| Compound | Space group | measured | Theory | Remark | Formation energy [eV per atom] |
|---|---|---|---|---|---|
| SrBi2HfO6 | R3 | - | BEEF-vdW | doubtful: it includes the strain energy of another functional's geometry | -2.29 |
| LaNi2GeN | Cmcm | - | vdW-DF-C09 | doubtful: it includes the strain energy of another functional's geometry | -0.86 |
| Ti3Ni | Cmcm, orthorhombic | - | PBEsol | - | -0.17 |
| double perovskite Sr2LuBiO6 | - | - | r2SCAN | - | -2.68 |
| CrOCl | Pmmn | formation enthalpy = -566.47 kJ/mol (298 K) | rev-vdW-DF2 | - | -1.72 |
| alpha-Mg2C3 | - | formation enthalpy = 80 kJ/mol (298 K) | HSE06 | - | 0.12 |
| ZrMoN | P4/nmm, tetragonal | - | r2SCAN | - | -1.28 |
| InGaAl2NP3 | Cm, monoclinic | - | r2SCAN | - | -0.43 |
| ScMn3S4 | Pm-3m | - | PET-OMat-S (machine-learned potential) | not the ground state | -0.89 |
| LaLuCu2O6 | R32 | - | SevenNet-0 (machine-learned potential) | - | -2.00 |
| TaMoN | Cm, monoclinic | - | r2SCAN | - | -0.56 |
| In5ScN6 | Pmm2, orthorhombic | - | MACE-MPA-0 (machine-learned potential) | - | -0.22 |
| Mo2STe3 | C2/m, monoclinic | - | rVV10 | - | -0.35 |
| MoAl | P4/nmm, tetragonal | - | PET-OMAD-S (machine-learned potential) | - | -0.23 |
| LaNi2SbN | Cmcm, orthorhombic | - | r2SCAN+rVV10 | - | -0.75 |
| ZrNi2Cu | I4/mmm | - | BEEF-vdW | doubtful: it includes the strain energy of another functional's geometry | -0.32 |